Calculated properties

Calculations on Ag8 Ta1 Zr1 (Cmmm, No. 65) with PBEsol yield an average volume per atom of 17.1 A^3/atom.
Calculations on Ag2 Cd1 Ge1 S3 Te1 (Pc, No. 7) with HSE06 yield an energy difference ΔE with respect to the Cm ordered configuration of -1.479 meV/atom.
With PBEsol, we obtain for Fe1 In5 Rh4 (P4/mmm, No. 123) a calculated electronic band gap of 0.00 eV.
With HSE06, we obtain for Sc2BiSe (R3m) (remark: doubtful: it includes the strain energy of another functional's geometry) a ΔEf of -1.23 eV/atom.